Simulation summary

HSE06+D3(BJ) run on Ni2CuTe2S4 in #8 finished: average volume per atom = 16.4 Å^3/atom